Relaxed structures from a DFT study of the reaction O-H* + Al2Cl6 → O-Al2Cl5* + HCl (first ligand exchange) on hydroxylated α-Al2O3(0001), with 15.3 bridging OH per nm²

They can include metastable forms, forms that only their symmetry keeps from distorting, and reference structures, such as a clean host or a free molecule. Many lattices were held, and may come from another functional. Learned potentials proposed many of the starting structures, and made any amorphous part.

A free molecule (2 Al and 6 Cl atoms), relaxed in r2SCAN+rVV10:
8
pbc="F F F"
Al 1.388 0.459 0.601
Cl 3.051 -0.757 0.387
Cl 1.504 2.274 1.594
Cl -0.356 -0.748 1.39
Al -1.389 -0.462 -0.601
Cl -3.04 0.77 -0.376
Cl -1.519 -2.273 -1.601
Cl 0.361 0.736 -1.394

A slab (51 Al, 6 Cl, 21 H and 84 O atoms), relaxed in r2SCAN+rVV10 with the first 35 atoms held:
162
Lattice="12.5758 0 0 -6.2879 10.891 0 0 0 25" pbc="T T F"
Al 0.001 0 6
Al 8.085 1.556 6
Al 3.594 3.112 6
Al -0.897 4.668 6
Al 7.187 6.224 6
Al 2.696 7.78 6
Al -1.796 9.335 6
O 11.002 0.59 6.137
O 1.299 1.069 6.137
O 3.871 1.453 6.137
O 6.511 2.146 6.137
O 9.383 2.625 6.137
O -0.621 3.009 6.137
O 2.019 3.702 6.137
O 4.892 4.181 6.137
O 7.464 4.565 6.137
O -2.472 5.258 6.137
O 0.401 5.737 6.137
O 2.972 6.121 6.137
O 5.612 6.814 6.137
O -4.091 7.293 6.137
O -1.519 7.677 6.137
O 1.121 8.369 6.137
O 3.994 8.848 6.137
O 6.565 9.233 6.137
O -3.37 9.925 6.137
O -0.498 10.404 6.137
O 2.074 10.789 6.137
Al 5.391 1.038 7.002
Al 0.899 2.594 7.002
Al 8.984 4.149 7.002
Al 4.492 5.705 7.002
Al 0.001 7.261 7.002
Al -4.491 8.817 7.002
Al 3.594 10.373 7.002
Al 2.698 0.515 7.275
Al 10.776 2.076 7.278
Al 6.293 3.63 7.278
Al 1.795 5.188 7.273
Al -2.694 6.743 7.278
Al 5.391 8.297 7.28
Al 0.899 9.858 7.28
O 4.28 0.07 8.277
O 6.79 0.562 8.277
O 9.603 0.933 8.281
O -0.212 1.617 8.279
O 2.297 2.107 8.269
O 5.112 2.489 8.276
O 7.868 3.181 8.278
O 10.384 3.668 8.276
O 0.614 4.042 8.282
O 3.375 4.733 8.284
O 5.886 5.226 8.28
O 8.7 5.599 8.278
O -1.116 6.293 8.27
O 1.401 6.786 8.279
O 4.204 7.153 8.282
O 6.971 7.844 8.277
O -3.093 8.339 8.272
O -0.281 8.715 8.28
O 2.478 9.405 8.284
O 4.989 9.893 8.279
O -4.774 10.266 8.274
Al 3.606 3.096 9.132
Al 6.292 10.876 9.14
Al 8.086 1.56 9.161
Al -0.914 4.674 9.155
Al 7.189 6.224 9.156
Al 2.693 7.791 9.155
Al -1.8 9.34 9.158
Al 5.403 1.032 9.616
Al 0.888 2.563 9.584
Al 8.979 4.163 9.615
Al 4.501 5.709 9.602
Al -0.015 7.29 9.599
Al -4.48 8.807 9.611
Al 3.594 10.381 9.621
O 9.193 2.528 10.449
O 2.216 3.555 10.422
O 0.201 5.648 10.427
O -3.175 9.815 10.448
O 8.364 0.133 10.459
O 11.211 0.494 10.475
O 1.122 0.954 10.472
O 3.876 1.676 10.46
O 6.695 2.039 10.473
O -0.597 3.224 10.473
O 4.69 4.079 10.475
O 7.457 4.792 10.466
O -2.272 5.138 10.468
O 2.953 6.345 10.469
O 5.793 6.702 10.461
O 8.3 7.175 10.457
O -1.526 7.897 10.453
O 1.31 8.248 10.486
O 3.815 8.736 10.465
O 6.564 9.446 10.451
O -0.674 10.293 10.463
Al 1.765 5.136 11.163
Al 2.726 0.499 11.39
Al 10.751 2.102 11.36
Al 6.294 3.631 11.409
Al -2.691 6.731 11.403
Al 5.397 8.286 11.411
Al 0.909 9.876 11.412
Al 8.081 1.585 11.747
Al 3.581 3.118 11.7
Al 7.168 6.238 11.724
Al 2.692 7.827 11.744
Al -1.791 9.328 11.732
Al 6.302 10.86 11.69
Al -0.845 4.662 11.764
O 9.647 1.132 12.546
O 6.941 0.465 12.609
O -0.286 1.563 12.629
O 2.435 2.029 12.599
H 0.512 2.148 12.626
O 5.089 2.694 12.584
O 7.655 3.11 12.618
O -1.975 3.537 12.596
O 0.745 4.359 12.577
O 3.13 4.74 12.559
O 6.004 5.128 12.584
H 3.924 5.322 12.61
O 8.694 5.777 12.602
O -1.277 6.223 12.563
O 4.212 7.316 12.567
O 6.763 7.762 12.612
O -2.955 8.225 12.56
H 7.524 8.368 12.642
O -0.238 8.883 12.563
O 2.293 9.355 12.599
O 5.15 9.801 12.59
O -4.742 10.442 12.55
O -2.209 10.869 12.61
H 4.848 0.572 12.662
H 8.385 3.749 12.689
H 3.035 9.982 12.651
O 1.564 6.759 12.796
H 0.663 7.163 12.773
H 7.237 0.198 13.485
H 9.828 1.286 13.494
H 2.765 1.75 13.46
H 5.267 2.869 13.509
H -1.847 3.286 13.527
H 6.281 4.904 13.477
H -1.521 6.138 13.491
H 8.77 6.086 13.511
H 4.352 7.464 13.506
H -2.777 8.073 13.5
H -0.112 9.053 13.508
H 5.391 9.588 13.497
H -4.55 10.532 13.485
H -0.677 1.56 13.685
Al 1.708 5.214 13.783
Cl 11.162 1.684 15.144
Cl -0.186 5.244 15.308
Cl 3.053 5.184 15.442
Cl -2.785 7.389 15.595
Cl 0.499 8.684 15.641
Al -0.77 7.128 16.359
Cl -0.72 6.817 18.415

A slab (51 Al, 6 Cl, 21 H and 84 O atoms), relaxed in r2SCAN+rVV10 with the first 35 atoms held:
162
Lattice="12.5758 0 0 -6.2879 10.891 0 0 0 25" pbc="T T F"
Al 0.001 0 6
Al 8.085 1.556 6
Al 3.594 3.112 6
Al -0.897 4.668 6
Al 7.187 6.224 6
Al 2.696 7.78 6
Al -1.796 9.335 6
O 11.002 0.59 6.137
O 1.299 1.069 6.137
O 3.871 1.453 6.137
O 6.511 2.146 6.137
O 9.383 2.625 6.137
O -0.621 3.009 6.137
O 2.019 3.702 6.137
O 4.892 4.181 6.137
O 7.464 4.565 6.137
O -2.472 5.258 6.137
O 0.401 5.737 6.137
O 2.972 6.121 6.137
O 5.612 6.814 6.137
O -4.091 7.293 6.137
O -1.519 7.677 6.137
O 1.121 8.369 6.137
O 3.994 8.848 6.137
O 6.565 9.233 6.137
O -3.37 9.925 6.137
O -0.498 10.404 6.137
O 2.074 10.789 6.137
Al 5.391 1.038 7.002
Al 0.899 2.594 7.002
Al 8.984 4.149 7.002
Al 4.492 5.705 7.002
Al 0.001 7.261 7.002
Al -4.491 8.817 7.002
Al 3.594 10.373 7.002
Al 2.695 0.514 7.279
Al 10.777 2.072 7.281
Al 6.293 3.629 7.279
Al 1.796 5.189 7.271
Al -2.696 6.745 7.278
Al 5.393 8.299 7.279
Al 0.898 9.858 7.28
O 4.276 0.074 8.277
O 6.788 0.564 8.277
O 9.599 0.933 8.281
O -0.216 1.622 8.285
O 2.294 2.116 8.277
O 5.11 2.491 8.277
O 7.874 3.176 8.284
O 10.386 3.663 8.282
O 0.613 4.043 8.283
O 3.378 4.733 8.277
O 5.893 5.223 8.277
O 8.706 5.593 8.278
O -1.115 6.29 8.274
O 1.397 6.783 8.276
O 4.209 7.153 8.27
O 6.974 7.842 8.274
O -3.093 8.34 8.269
O -0.285 8.714 8.276
O 2.475 9.405 8.276
O 4.989 9.894 8.275
O -4.778 10.267 8.273
Al 3.603 3.106 9.13
Al -0.909 4.67 9.139
Al 2.698 7.792 9.141
Al 8.087 1.553 9.165
Al 7.199 6.222 9.154
Al -1.805 9.342 9.158
Al 6.288 10.879 9.157
Al 5.393 1.036 9.617
Al 0.891 2.567 9.595
Al 8.981 4.142 9.622
Al 4.516 5.71 9.589
Al -0.019 7.291 9.596
Al -4.488 8.811 9.612
Al 3.588 10.377 9.617
O 2.201 3.607 10.444
O 0.2 5.636 10.442
O 2.975 6.352 10.427
O 5.808 6.695 10.446
O -1.53 7.898 10.447
O 3.808 8.733 10.446
O -3.184 9.819 10.446
O 8.356 0.127 10.463
O 11.189 0.472 10.471
O 1.106 0.952 10.465
O 3.856 1.689 10.458
O 6.692 2.042 10.474
O 9.211 2.519 10.482
O -0.589 3.225 10.502
O 4.692 4.084 10.474
O 7.464 4.783 10.47
O -2.273 5.134 10.472
O 8.307 7.172 10.451
O 1.307 8.243 10.472
O 6.56 9.442 10.457
O -0.683 10.297 10.456
Al 1.797 5.225 11.186
Al 2.689 0.504 11.391
Al 10.788 2.052 11.426
Al 6.296 3.63 11.42
Al -2.688 6.747 11.403
Al 5.393 8.268 11.4
Al 0.898 9.865 11.413
Al 8.064 1.579 11.745
Al 3.589 3.125 11.686
Al -0.897 4.659 11.71
Al 7.179 6.235 11.72
Al 2.692 7.822 11.72
Al -1.801 9.349 11.731
Al 6.253 10.851 11.727
O 2.355 2.084 12.539
O -1.243 6.208 12.547
O 4.21 7.286 12.506
O -0.252 8.88 12.546
O 6.92 0.457 12.597
O 9.604 1.107 12.575
O 5.079 2.686 12.581
O 7.651 3.101 12.633
H 1.083 3.405 12.635
O -1.961 3.541 12.642
O 0.757 4.33 12.648
O 3.174 4.742 12.6
O 6.012 5.127 12.58
H 3.966 5.337 12.589
O 8.711 5.776 12.597
O 1.553 6.616 12.644
O 6.77 7.752 12.605
O -2.949 8.225 12.553
H 7.521 8.371 12.634
O 2.269 9.318 12.606
O 5.113 9.733 12.585
O -4.765 10.451 12.562
O -2.243 10.888 12.599
H 4.799 0.606 12.677
O -0.457 1.446 12.671
H 8.379 3.742 12.7
H 0.641 6.992 12.668
H 3.028 9.922 12.68
H 0.383 1.882 12.847
H 7.171 0.188 13.486
H 9.775 1.27 13.504
H 2.539 2.007 13.492
H 5.22 2.84 13.518
H -1.642 3.29 13.514
H 6.262 4.925 13.486
H 8.784 6.09 13.506
H -1.435 6.164 13.491
H 4.268 7.334 13.473
H -2.82 8.099 13.506
H -0.124 9.054 13.492
H 5.386 9.466 13.467
H -4.553 10.576 13.489
Al 1.948 5.23 13.99
Cl 2.156 3.363 15.191
Cl 3.193 6.513 15.245
Cl -0.123 5.642 15.344
Cl -2.927 7.488 15.592
Cl 0.176 9.179 15.648
Al -0.895 7.473 16.355
Cl -0.819 7.189 18.415

A slab (51 Al, 6 Cl, 21 H and 84 O atoms), relaxed in r2SCAN+rVV10 with the first 35 atoms held:
162
Lattice="12.5758 0 0 -6.2879 10.891 0 0 0 25" pbc="T T F"
Al 0.001 0 6
Al 8.085 1.556 6
Al 3.594 3.112 6
Al -0.897 4.668 6
Al 7.187 6.224 6
Al 2.696 7.78 6
Al -1.796 9.335 6
O 11.002 0.59 6.137
O 1.299 1.069 6.137
O 3.871 1.453 6.137
O 6.511 2.146 6.137
O 9.383 2.625 6.137
O -0.621 3.009 6.137
O 2.019 3.702 6.137
O 4.892 4.181 6.137
O 7.464 4.565 6.137
O -2.472 5.258 6.137
O 0.401 5.737 6.137
O 2.972 6.121 6.137
O 5.612 6.814 6.137
O -4.091 7.293 6.137
O -1.519 7.677 6.137
O 1.121 8.369 6.137
O 3.994 8.848 6.137
O 6.565 9.233 6.137
O -3.37 9.925 6.137
O -0.498 10.404 6.137
O 2.074 10.789 6.137
Al 5.391 1.038 7.002
Al 0.899 2.594 7.002
Al 8.984 4.149 7.002
Al 4.492 5.705 7.002
Al 0.001 7.261 7.002
Al -4.491 8.817 7.002
Al 3.594 10.373 7.002
Al 2.694 0.52 7.277
Al 10.781 2.076 7.28
Al 6.289 3.632 7.277
Al 1.796 5.184 7.281
Al -2.694 6.74 7.279
Al 5.394 8.298 7.278
Al 0.898 9.855 7.278
O 4.271 0.069 8.27
O 6.789 0.557 8.275
O 9.593 0.925 8.278
O -0.217 1.621 8.274
O 2.295 2.116 8.271
O 5.103 2.489 8.275
O 7.869 3.179 8.273
O 10.381 3.67 8.275
O 0.615 4.047 8.273
O 3.379 4.738 8.277
O 5.89 5.225 8.273
O 8.702 5.598 8.275
O -1.111 6.294 8.279
O 1.398 6.794 8.29
O 4.214 7.16 8.281
O 6.975 7.842 8.276
O -3.092 8.335 8.274
O -0.276 8.713 8.288
O 2.48 9.396 8.288
O 4.987 9.887 8.28
O -4.774 10.263 8.271
Al 8.083 1.561 9.146
Al 2.707 7.776 9.147
Al -1.807 9.337 9.142
Al -6.283 10.889 9.146
Al 3.585 3.114 9.151
Al -0.896 4.667 9.154
Al 7.193 6.217 9.15
Al 5.373 1.06 9.594
Al 0.893 2.59 9.61
Al 8.988 4.147 9.61
Al 4.499 5.697 9.607
Al 0 7.262 9.617
Al -4.494 8.81 9.608
Al 3.597 10.372 9.608
O 1.114 0.955 10.449
O 6.702 2.026 10.45
O 9.199 2.503 10.449
O 2.965 6.345 10.443
O 6.564 9.45 10.449
O -0.719 10.309 10.427
O 8.363 0.088 10.476
O 11.188 0.474 10.452
O 3.861 1.676 10.458
O -0.623 3.235 10.453
O 2.205 3.589 10.451
O 4.709 4.07 10.46
O 7.467 4.781 10.458
O -2.282 5.147 10.459
O 0.217 5.632 10.46
O 5.811 6.695 10.45
O 8.308 7.18 10.462
O -1.511 7.907 10.469
O 1.321 8.293 10.528
O 3.795 8.746 10.508
O -3.194 9.806 10.463
Al 0.812 9.896 11.301
Al 2.686 0.511 11.402
Al 10.789 2.07 11.395
Al 6.296 3.617 11.387
Al 1.793 5.171 11.387
Al -2.685 6.734 11.398
Al 5.423 8.286 11.379
Al 12.558 0.022 11.707
Al 8.094 1.571 11.718
Al 3.571 3.12 11.718
Al -0.919 4.678 11.729
Al 7.179 6.231 11.719
Al 2.713 7.744 11.715
Al -1.833 9.347 11.714
O 6.975 0.41 12.532
O 4.265 7.279 12.52
H 4.788 0.639 12.624
O 9.62 1.088 12.563
O -0.428 1.534 12.597
O 2.432 1.999 12.584
O 5.116 2.644 12.561
O 7.664 3.082 12.615
O 10.515 3.554 12.576
O 0.626 4.216 12.559
O 3.167 4.644 12.606
O 6.049 5.102 12.605
H 3.927 5.249 12.632
O 8.715 5.764 12.565
O -1.317 6.205 12.621
O 1.546 6.674 12.571
O 6.773 7.757 12.614
O -2.932 8.218 12.611
O -0.248 8.933 12.578
O 5.133 9.771 12.57
O -4.78 10.433 12.568
O -2.217 10.873 12.608
H 0.323 2.148 12.668
H 8.422 3.692 12.655
H -0.553 6.806 12.662
H 7.524 8.375 12.665
H 3.308 9.834 12.748
O 2.524 9.245 12.955
H 6.436 4.819 13.439
H 4.54 7.233 13.436
H 5.485 9.519 13.43
H 7.054 0.292 13.485
H 9.758 1.388 13.47
H 2.698 1.765 13.478
H 5.258 2.912 13.471
H -1.809 3.306 13.472
H 0.803 4.383 13.486
H 8.89 5.98 13.482
H 1.825 6.401 13.453
H -2.567 7.956 13.462
H -0.24 9.336 13.454
H -4.681 10.695 13.489
Al 2.39 9.059 14.726
Cl 2.353 7.082 15.491
Cl 0.847 10.267 15.525
Cl 10.006 2.274 15.573
Cl 4.376 9.678 15.604
Cl 0.756 0.942 15.735
Al 11.335 0.855 16.436
Cl 11.101 0.637 18.495

A slab (51 Al, 6 Cl, 21 H and 84 O atoms), relaxed in r2SCAN+rVV10 with the first 35 atoms held:
162
Lattice="12.5758 0 0 -6.2879 10.891 0 0 0 25" pbc="T T F"
Al 0.001 0 6
Al 8.085 1.556 6
Al 3.594 3.112 6
Al -0.897 4.668 6
Al 7.187 6.224 6
Al 2.696 7.78 6
Al -1.796 9.335 6
O 11.002 0.59 6.137
O 1.299 1.069 6.137
O 3.871 1.453 6.137
O 6.511 2.146 6.137
O 9.383 2.625 6.137
O -0.621 3.009 6.137
O 2.019 3.702 6.137
O 4.892 4.181 6.137
O 7.464 4.565 6.137
O -2.472 5.258 6.137
O 0.401 5.737 6.137
O 2.972 6.121 6.137
O 5.612 6.814 6.137
O -4.091 7.293 6.137
O -1.519 7.677 6.137
O 1.121 8.369 6.137
O 3.994 8.848 6.137
O 6.565 9.233 6.137
O -3.37 9.925 6.137
O -0.498 10.404 6.137
O 2.074 10.789 6.137
Al 5.391 1.038 7.002
Al 0.899 2.594 7.002
Al 8.984 4.149 7.002
Al 4.492 5.705 7.002
Al 0.001 7.261 7.002
Al -4.491 8.817 7.002
Al 3.594 10.373 7.002
Al 2.695 0.518 7.281
Al 10.78 2.073 7.279
Al 6.291 3.629 7.278
Al 1.798 5.188 7.278
Al -2.696 6.742 7.275
Al 5.391 8.3 7.28
Al 0.9 9.856 7.277
O 4.279 0.068 8.278
O 6.788 0.555 8.273
O 9.6 0.93 8.275
O -0.212 1.627 8.277
O 2.296 2.126 8.287
O 5.111 2.491 8.28
O 7.872 3.175 8.275
O 10.38 3.669 8.27
O 0.623 4.05 8.287
O 3.379 4.731 8.286
O 5.886 5.22 8.278
O 8.698 5.597 8.273
O -1.117 6.291 8.271
O 1.4 6.783 8.279
O 4.204 7.149 8.28
O 6.97 7.846 8.273
O -3.093 8.337 8.271
O -0.284 8.709 8.279
O 2.477 9.4 8.276
O 4.993 9.895 8.274
O -4.773 10.27 8.273
Al 3.604 3.109 9.149
Al -0.908 4.666 9.139
Al 7.188 6.222 9.147
Al -1.803 9.335 9.148
Al 0.004 0.005 9.155
Al 8.09 1.548 9.15
Al 2.695 7.785 9.152
Al 5.397 1.025 9.609
Al 0.9 2.599 9.618
Al 8.975 4.14 9.606
Al 4.496 5.704 9.606
Al -0.013 7.279 9.593
Al -4.495 8.818 9.603
Al 3.6 10.373 9.611
O 3.862 1.673 10.445
O 6.711 2.025 10.442
O 0.186 5.654 10.443
O 5.805 6.698 10.449
O 8.293 7.18 10.447
O 3.813 8.731 10.444
O -3.181 9.811 10.446
O 8.366 0.111 10.457
O 11.195 0.481 10.46
O 1.119 0.971 10.46
O 9.203 2.513 10.461
O -0.623 3.244 10.451
O 2.227 3.62 10.515
O 4.698 4.081 10.499
O 7.457 4.783 10.457
O -2.297 5.142 10.455
O 2.973 6.312 10.48
O -1.528 7.892 10.465
O 1.309 8.235 10.478
O 6.57 9.464 10.451
O -0.673 10.278 10.462
Al 1.727 5.225 11.319
Al 2.695 0.504 11.393
Al 10.788 2.074 11.394
Al 6.316 3.607 11.375
Al -2.728 6.729 11.378
Al 5.416 8.311 11.385
Al 0.92 9.836 11.397
Al -0.013 0.026 11.732
Al 8.074 1.557 11.721
Al 3.608 3.074 11.719
Al -0.935 4.692 11.706
Al 7.15 6.243 11.715
Al 2.735 7.788 11.729
Al -1.816 9.342 11.707
O 5.162 2.607 12.503
O 0.642 4.262 12.513
O 4.284 7.327 12.503
O 6.93 0.422 12.569
H 4.828 0.585 12.631
O 9.614 1.101 12.56
O -0.418 1.555 12.613
O 2.453 2.019 12.599
O 7.665 3.086 12.613
O -2.036 3.565 12.604
O 6.016 5.102 12.602
O 8.681 5.753 12.552
O -1.363 6.206 12.618
H -0.784 6.982 12.638
O 6.783 7.772 12.603
O -2.966 8.224 12.572
H 7.545 8.376 12.632
O -0.279 8.821 12.605
O 2.273 9.291 12.613
O 5.142 9.787 12.589
O -4.757 10.449 12.555
O -2.213 10.862 12.59
H 0.343 2.159 12.654
H 8.425 3.694 12.652
H 4.243 5.143 12.656
O 1.733 6.584 12.669
H 3.017 9.915 12.684
O 3.408 4.623 12.866
H 0.923 6.983 12.998
H 5.376 2.672 13.436
H 6.381 4.826 13.45
H 7.141 0.242 13.49
H 9.782 1.297 13.482
H 2.653 1.711 13.492
H -1.675 3.293 13.453
H 0.704 4.472 13.454
H 8.871 5.972 13.465
H 4.418 7.43 13.45
H -2.709 8.021 13.475
H -0.197 9.195 13.49
H 5.458 9.504 13.451
H -4.565 10.635 13.48
Al 3.141 4.889 14.617
Cl 4.606 3.325 15.531
Cl 1.287 4.398 15.491
Cl 4.035 6.604 15.469
Cl 2.202 0.723 15.594
Cl 5.697 0.05 15.654
Al 4.1 1.239 16.403
Cl 4.104 1.526 18.466

A slab (51 Al, 6 Cl, 21 H and 84 O atoms), relaxed in r2SCAN+rVV10 with the first 35 atoms held:
162
Lattice="12.5758 0 0 -6.2879 10.891 0 0 0 25" pbc="T T F"
Al 0.001 0 6
Al 8.085 1.556 6
Al 3.594 3.112 6
Al -0.897 4.668 6
Al 7.187 6.224 6
Al 2.696 7.78 6
Al -1.796 9.335 6
O 11.002 0.59 6.137
O 1.299 1.069 6.137
O 3.871 1.453 6.137
O 6.511 2.146 6.137
O 9.383 2.625 6.137
O -0.621 3.009 6.137
O 2.019 3.702 6.137
O 4.892 4.181 6.137
O 7.464 4.565 6.137
O -2.472 5.258 6.137
O 0.401 5.737 6.137
O 2.972 6.121 6.137
O 5.612 6.814 6.137
O -4.091 7.293 6.137
O -1.519 7.677 6.137
O 1.121 8.369 6.137
O 3.994 8.848 6.137
O 6.565 9.233 6.137
O -3.37 9.925 6.137
O -0.498 10.404 6.137
O 2.074 10.789 6.137
Al 5.391 1.038 7.002
Al 0.899 2.594 7.002
Al 8.984 4.149 7.002
Al 4.492 5.705 7.002
Al 0.001 7.261 7.002
Al -4.491 8.817 7.002
Al 3.594 10.373 7.002
Al 2.694 0.518 7.281
Al 10.78 2.073 7.28
Al 6.292 3.63 7.279
Al 1.797 5.187 7.277
Al -2.697 6.743 7.276
Al 5.391 8.3 7.281
Al 0.9 9.856 7.276
O 4.277 0.07 8.275
O 6.79 0.558 8.272
O 9.601 0.93 8.275
O -0.212 1.625 8.279
O 2.296 2.127 8.289
O 5.112 2.493 8.281
O 7.872 3.176 8.278
O 10.381 3.669 8.27
O 0.624 4.046 8.286
O 3.377 4.729 8.288
O 5.885 5.221 8.283
O 8.697 5.597 8.275
O -1.118 6.292 8.267
O 1.401 6.782 8.273
O 4.205 7.149 8.281
O 6.969 7.843 8.278
O -3.095 8.337 8.271
O -0.286 8.712 8.273
O 2.48 9.401 8.274
O 4.992 9.892 8.276
O -4.775 10.269 8.275
Al 3.606 3.109 9.15
Al -0.907 4.669 9.135
Al 2.694 7.785 9.144
Al -1.803 9.338 9.147
Al 0.003 -0.001 9.155
Al 8.092 1.549 9.153
Al 7.19 6.222 9.155
Al 5.399 1.03 9.608
Al 0.899 2.594 9.616
Al 8.975 4.142 9.608
Al 4.496 5.705 9.609
Al -0.014 7.282 9.591
Al -4.496 8.814 9.609
Al 3.599 10.37 9.611
O 3.861 1.677 10.443
O 6.71 2.028 10.45
O 0.183 5.646 10.425
O -3.183 9.81 10.449
O 8.367 0.113 10.458
O 11.196 0.476 10.458
O 1.121 0.968 10.462
O 9.206 2.513 10.46
O -0.62 3.241 10.455
O 2.217 3.615 10.532
O 4.691 4.084 10.506
O 7.458 4.784 10.461
O -2.297 5.143 10.455
O 2.969 6.311 10.476
O 5.799 6.696 10.466
O 8.297 7.18 10.458
O -1.526 7.899 10.454
O 1.314 8.249 10.451
O 3.813 8.727 10.454
O 6.565 9.457 10.458
O -0.675 10.289 10.452
Al 1.713 5.224 11.308
Al 2.695 0.502 11.388
Al 10.789 2.065 11.391
Al 6.315 3.615 11.39
Al -2.702 6.74 11.39
Al 5.406 8.297 11.402
Al 0.909 9.843 11.39
Al 12.564 0.016 11.732
Al 8.079 1.564 11.724
Al 3.611 3.073 11.719
Al -0.946 4.679 11.698
Al 7.165 6.239 11.727
Al 2.698 7.797 11.71
Al -1.811 9.346 11.709
O 5.162 2.61 12.515
O 0.635 4.261 12.538
O 4.233 7.307 12.547
O 6.947 0.432 12.596
H 4.838 0.594 12.62
O 9.619 1.093 12.56
O -0.417 1.546 12.605
O 2.477 2.006 12.63
O 7.675 3.091 12.613
O -2.038 3.551 12.604
O 6.033 5.102 12.611
O 8.707 5.762 12.561
O -1.32 6.203 12.606
O 1.578 6.639 12.555
H -0.594 6.851 12.621
O 6.77 7.761 12.617
O -2.949 8.225 12.586
O -0.272 8.865 12.56
O 2.276 9.301 12.616
O 5.137 9.779 12.595
O -4.757 10.447 12.559
O -2.205 10.873 12.582
H 0.343 2.148 12.67
H 8.434 3.699 12.654
H 4.119 5.22 12.695
H 7.521 8.379 12.655
H 3.028 9.919 12.66
O 3.369 4.597 12.914
H 0.621 4.635 13.421
H 7.298 0.175 13.454
H 9.818 1.277 13.48
H 2.804 1.627 13.457
H 5.37 2.698 13.45
H -1.68 3.271 13.453
H 6.379 4.807 13.461
H 8.874 5.983 13.478
H 1.785 6.568 13.494
H 4.354 7.521 13.476
H -2.629 7.989 13.461
H -0.128 9.128 13.472
H 5.449 9.552 13.476
H -4.571 10.62 13.488
Al 3.323 4.531 14.712
Cl 1.429 3.576 15.415
Cl 2.825 0.351 15.526
Cl 3.062 6.503 15.456
Cl 4.968 3.515 15.553
Cl 11.973 0.928 16.109
Al 1.373 1.52 16.543
Cl 1.846 2.047 18.501

A slab (51 Al, 6 Cl, 21 H and 84 O atoms), relaxed in r2SCAN+rVV10 with the first 35 atoms held:
162
Lattice="12.5758 0 0 -6.2879 10.891 0 0 0 25" pbc="T T F"
Al 0.001 0 6
Al 8.085 1.556 6
Al 3.594 3.112 6
Al -0.897 4.668 6
Al 7.187 6.224 6
Al 2.696 7.78 6
Al -1.796 9.335 6
O 11.002 0.59 6.137
O 1.299 1.069 6.137
O 3.871 1.453 6.137
O 6.511 2.146 6.137
O 9.383 2.625 6.137
O -0.621 3.009 6.137
O 2.019 3.702 6.137
O 4.892 4.181 6.137
O 7.464 4.565 6.137
O -2.472 5.258 6.137
O 0.401 5.737 6.137
O 2.972 6.121 6.137
O 5.612 6.814 6.137
O -4.091 7.293 6.137
O -1.519 7.677 6.137
O 1.121 8.369 6.137
O 3.994 8.848 6.137
O 6.565 9.233 6.137
O -3.37 9.925 6.137
O -0.498 10.404 6.137
O 2.074 10.788 6.137
Al 5.39 1.038 7.002
Al 0.899 2.594 7.002
Al 8.984 4.149 7.002
Al 4.492 5.705 7.002
Al 0.001 7.261 7.002
Al -4.49 8.817 7.002
Al 3.594 10.373 7.002
Al 2.694 0.52 7.276
Al 10.78 2.076 7.281
Al 6.289 3.632 7.276
Al 1.796 5.185 7.281
Al -2.694 6.74 7.279
Al 5.394 8.298 7.278
Al 0.898 9.855 7.278
O 4.272 0.068 8.269
O 6.79 0.557 8.275
O 9.594 0.925 8.28
O -0.217 1.621 8.277
O 2.294 2.116 8.272
O 5.103 2.489 8.274
O 7.87 3.178 8.273
O 10.382 3.669 8.276
O 0.615 4.046 8.276
O 3.378 4.738 8.277
O 5.89 5.225 8.273
O 8.703 5.598 8.275
O -1.11 6.293 8.28
O 1.398 6.793 8.289
O 4.213 7.16 8.28
O 6.974 7.842 8.276
O -3.092 8.335 8.273
O -0.276 8.712 8.287
O 2.48 9.397 8.288
O 4.987 9.888 8.282
O -4.774 10.265 8.271
Al 8.083 1.562 9.146
Al 2.706 7.777 9.147
Al -1.805 9.335 9.141
Al -6.282 10.888 9.148
Al 3.586 3.114 9.15
Al -0.897 4.668 9.157
Al 7.193 6.216 9.15
Al 5.375 1.056 9.593
Al 0.892 2.593 9.61
Al 8.988 4.145 9.611
Al 4.498 5.698 9.607
Al 0 7.261 9.618
Al -4.494 8.808 9.607
Al 3.598 10.373 9.609
O 6.702 2.026 10.445
O 2.964 6.345 10.444
O 5.811 6.696 10.45
O 6.567 9.452 10.449
O -0.717 10.307 10.427
O 8.362 0.087 10.481
O 11.188 0.475 10.461
O 1.114 0.957 10.453
O 3.863 1.676 10.454
O 9.2 2.501 10.452
O -0.623 3.233 10.46
O 2.204 3.589 10.455
O 4.708 4.069 10.459
O 7.465 4.781 10.456
O -2.281 5.145 10.458
O 0.219 5.634 10.464
O 8.307 7.179 10.461
O -1.515 7.905 10.464
O 1.322 8.289 10.524
O 3.796 8.747 10.503
O -3.192 9.806 10.459
Al 0.813 9.89 11.311
Al 2.691 0.513 11.389
Al 10.79 2.069 11.405
Al 6.295 3.617 11.384
Al 1.795 5.175 11.392
Al -2.687 6.732 11.395
Al 5.424 8.287 11.382
Al -0.014 0.023 11.712
Al 8.089 1.571 11.717
Al 3.571 3.122 11.717
Al -0.918 4.679 11.731
Al 7.176 6.228 11.72
Al 2.713 7.75 11.712
Al -1.834 9.344 11.713
O 6.966 0.414 12.532
O 4.263 7.291 12.517
H 4.792 0.633 12.616
O 9.616 1.087 12.569
O -0.42 1.533 12.614
O 2.439 1.995 12.589
O 5.115 2.64 12.559
O 7.656 3.083 12.605
O 10.516 3.554 12.578
O 0.628 4.221 12.562
O 3.17 4.646 12.605
O 6.042 5.101 12.601
H 3.936 5.244 12.632
O 8.714 5.759 12.562
O -1.319 6.205 12.621
O 1.558 6.681 12.595
O 6.777 7.755 12.614
O -2.937 8.217 12.609
O -0.254 8.921 12.561
O 5.148 9.766 12.574
O -4.769 10.428 12.56
O -2.218 10.872 12.606
H 0.326 2.155 12.666
H 8.411 3.698 12.654
H -0.559 6.81 12.665
H 7.537 8.362 12.656
H 3.24 9.903 12.706
O 2.495 9.273 12.918
H 6.413 4.825 13.445
H 4.495 7.241 13.445
H 5.513 9.5 13.423
H 6.993 0.303 13.488
H 9.721 1.398 13.477
H 2.763 1.75 13.46
H 5.276 2.893 13.47
H -1.842 3.329 13.488
H 0.796 4.405 13.488
H 8.89 5.957 13.483
H 1.882 6.398 13.459
H -2.576 7.945 13.457
H -0.224 9.276 13.458
H -4.618 10.674 13.473
Al 2.395 9.122 14.703
Cl 9.231 2.54 15.508
Cl 2.696 7.167 15.462
Cl 0.662 10.073 15.471
Cl 4.195 10.187 15.493
Al 10.212 1.192 16.833
Cl -0.346 1.666 17.156
Cl 9.058 0.551 18.447
